GeSiO4 in Pmn21, (100) surface, 8.4 Å film by rev-vdW-DF2 (remark: doubtful: it includes the strain energy of another functional's geometry) → surface energy 2.25 J/m2
stishovite (SiO2) in P42/mnm, (110) surface, 5.9 Å film by HSE06@PBE → electron affinity 3.34 eV; vs observed: SiO2 (phase not stated): electron affinity 0.9 eV
Cd2PI (11-20) in P3m1, film thickness 4.3 Å by GGA-PBEsol → theoretical band gap 2.26 eV
Ca2Ge in Pnma, (010) surface, 9.6 Å film by DFT-LDA → theoretical band gap 0.29 eV
Fe2S3 (ferric sulfide) in R-3c, (0001)-oriented surface, film thickness 11.7 Å by r²SCAN (remark: doubtful) → density of states within about 0.4 eV of the Fermi level 0.778 states/eV per atom
LaYNb2O8 in C2, substitutional zirconium on the niobium site (site 2 of 2), x_Zr = 25% by HSE → theoretical widest gap near the Fermi level 4.440 eV, theoretical gap between filled and empty levels 0.331 eV, net spin moment of the cell 1 μB, largest spin moment on one atom 0.337 μB
CdNi3O4 in Pm-3m by GGA-PBEsol → lattice constant a 4.331 Å
TaS2 (tantalum(IV) sulfide), substitutional niobium on the tantalum site in a sheet, x_Nb = 8.33% by RPBE → density of states within about 0.4 eV of the Fermi level 0.434 states/eV per atom